Calculated properties

a-InGaZnO4 (low density, 5.24 g/cc), Ga atom (bonded to 4 O; 3.27 Å from the defect) at interstitial H (charge +1; as a hydroxyl; nearest metals Ga at 2.3 Å, Zn at 2.6 Å, Zn at 2.8 Å, Ga at 3.3 Å and In at 3.5 Å) by r2SCAN meta-GGA (remark: such values missed their lab check; a learned potential made the glass) => gallium-71 quadrupolar coupling C_Q 14.3 MHz, quadrupolar asymmetry 0.57